First-principles data

According to r2SCAN, Ca2GeS3 (P-3m1) has a V/N of 22 A^3/atom.
According to PBEsol, Sr2Ru2NiIrAs4 (C222) has a V/N of 19 A^3/atom.